{"compound": "Al3Sc", "space_group": "Pm-3m", "system": "randomly placed In atoms on Al sites, 25.0 per 100 lattice sites, or 33% of the Al sites", "method": "GGA-PBEsol", "density of states at the Fermi level [states/(eV atom)]": 0.38}
{"compound": "Si", "space_group": "Fd-3m", "system": "zirconium interstitial at the Lomer edge dislocation, Burgers vector 1/2⟨110⟩, line along ⟨110⟩, glide plane (001), core structure: 5/7 ring, one defect per 15.4 Å of line", "method": "r²SCAN", "remark": "this method missed its lab check; may be much too strong, as the cell's other dislocations add to the shear; the crystal between the cell's cores is strongly sheared", "dislocation binding energy for a Fermi level 0.21 eV above the valence band maximum, positive if attractive [eV]": 1.70, "dislocation binding energy for a Fermi level 0.54 eV above the valence band maximum, positive if attractive [eV]": 2.03}
{"compound": "quartz-type GeO2", "system": "Se-on-O substitution", "method": "r2SCAN with HSE06 band edges", "ZPL energy for electron capture by the +1 charge state [eV]": 3.32, "reorganisation energy λ for electron capture by a centre of charge +1 [eV]": 0.86, "mean phonon energy of the q → q − 1 electron-capture transition with q = +1 [meV]": 58, "lower-bound estimate of the Huang–Rhys parameter S for electron trapping in charge state +1": 14.8, "classical energy barrier to non-radiative electron capture by the defect in charge state +1 [eV]": 1.76, "spectral width of the emission at T = 300 K (e⁻ capture, initial q = +1) [eV]": 0.59}
{"compound": "zinc-blende InP", "space_group": "F-43m", "system": "Ga on P's site, in its lowest form at each charge", "method": "HSE", "remark": "the spin is unsure", "Fermi level above E_V at which the stable charge state changes between 0 and -1, for a hydrostatic volume change of -1.5% [eV]": 0.788, "Fermi level above E_V at which the stable charge state changes between 0 and -1, for a hydrostatic volume change of +1.5% [eV]": 0.792, "defect level (0/-1) above E_v with -2% biaxial strain in the (001) plane, in the energetically preferred orientation [eV]": 0.770, "defect level (0/-1) above E_v with +2% biaxial strain in the (001) plane, in the energetically preferred orientation [eV]": 0.634, "(0/-1) charge transition level above the VBM at -1% strain under uniaxial stress along [110], most favorable defect orientation [eV]": 0.704, "(0/-1) charge transition level above the VBM at +1% strain under uniaxial stress along [110], most favorable defect orientation [eV]": 0.778}
{"compound": "4H-SiC", "space_group": "P63mc", "system": "Ta-on-Si substitution, 4H polytype, charge 0, spin 1/2, on the quasi-cubic site of Si, about C1 symmetry, nucleus: Si with 4 C at 1.87 to 1.91 Å, 2.99 Å from the atom with the most spin", "method": "PBEsol on HSE06 geometries", "remark": "not fully relaxed", "Voronoi spin population of the atom [electrons]": 0.024}
{"compound": "InGaZnO4", "space_group": "P2/m", "system": "W on In's site next to a vacancy of In, Ga and Zn ordered in rows, charge -1, spin 1/2, on the In site with 6 O at a mean 2.19 Å and the In site with 6 O at a mean 2.19 Å, about C1 symmetry, nucleus: In with 6 O at 2.09 to 2.25 Å, 3.27 Å from the atom with the most spin", "method": "PBEsol on HSE06 geometries", "remark": "sensitive to the k-mesh; the isotropic part lacks core polarization", "¹¹⁵In isotropic hyperfine constant [MHz]": 989, "anisotropic ¹¹⁵In hyperfine interaction constant b (A∥ = a + 2b) [MHz]": 8.36}
{"compound": "Ti(CH2)Cl3 + CH4 abstraction channel of the gas-phase Ti(CH3)Cl3 + CH3 reaction", "method": "CCSD(T)//ωB97X-D3(BJ)", "remark": "the same calculation in ωB97M-V missed its lab check on transition metals' reaction enthalpies", "enthalpy change from reactants to products at 298 K [kJ/mol]": -21.1}
{"compound": "rearranged form of amorphous HfO2 with F, then modified (O replaced by 2 F: 1.7 per nm²)", "system": "recoil ejection of HfF from the surface, kick along the outward normal to the group HfF as a whole, which has 5 Hf-O and 2 Hf-F bonds to the surface and whose Hf lies 3.35 Å below the highest atom, 1.19 nm² cell at 0 K", "method": "r2SCAN molecular dynamics", "remark": "not checked against measurements; it probably comes clear as an ion, and the cost of making it neutral is counted; may be off, as the trajectory didn't conserve energy well; a learned potential made the glass", "outward translational energy of desorbed HfF3O (estimated, 18.64 eV recoil) [eV]": 0.28}